DFT results

Compound; Space group; System; Functional; Computed band gap [eV]
Al1 Mo1 Sb1; I4mm, No. 107; -; GGA-PBEsol; 0.00
ordered Si2Se0.25S0.75; Cm, No. 8; -; HSE; 0.67
Cs5 Cu1 Sb2; R-3m, No. 166; (11-20) face, 9.5 Å film; HSE03; 0.34
WMoSi2; P4mm; -; GGA-PBEsol; 0.00
CoPt3Ni2; Cmmm; (010) surface, 5.7 Å film; GAM; 0.00
Ba1 Si1 Sr1; F-43m, No. 216; (110) face, 5.5 Å film; GGA-PBEsol; 0.28
BeZnTe2; I-42d; -; r²SCAN; 2.38
Ag2 Ga1 Zn8; C2/m, No. 12; -; DFT-LDA; 0.00